[r2SCAN + SOC] hilgardite-1A (Ca2B5O9Cl·H2O) in P1, electrons: S at carrier concentration 1e+18 cm⁻³ and T = 600 K = -516 uV/K, S at carrier concentration 1e+19 cm⁻³ and T = 600 K = -320 uV/K, S at carrier concentration 1e+20 cm⁻³ and T = 600 K = -142 uV/K, S at carrier concentration 1e+21 cm⁻³ and T = 600 K = -39 uV/K
[r2SCAN + SOC] ordered ZnSe0.2S0.8 in I-4m2, holes: S at carrier concentration 1e+18 cm⁻³ and T = 600 K = 651 uV/K, S at carrier concentration 1e+19 cm⁻³ and T = 600 K = 454 uV/K, S at carrier concentration 1e+20 cm⁻³ and T = 600 K = 267 uV/K, S at carrier concentration 1e+21 cm⁻³ and T = 600 K = 116 uV/K
[HSE06 + SOC] ScIr3B4 in P63/m, electrons: S at carrier concentration 1e+18 cm⁻³ and T = 900 K = 30 uV/K, S at carrier concentration 1e+19 cm⁻³ and T = 900 K = 30 uV/K, S at carrier concentration 1e+20 cm⁻³ and T = 900 K = 27 uV/K, S at carrier concentration 1e+21 cm⁻³ and T = 900 K = -21 uV/K
[r2SCAN + SOC] Ca1 Li2 O7 Ta2 in Cmcm, electron carriers: S at carrier concentration 1e+18 cm⁻³ and T = 300 K = -519 uV/K, S at carrier concentration 1e+19 cm⁻³ and T = 300 K = -322 uV/K, S at carrier concentration 1e+20 cm⁻³ and T = 300 K = -141 uV/K, S at carrier concentration 1e+21 cm⁻³ and T = 300 K = -25 uV/K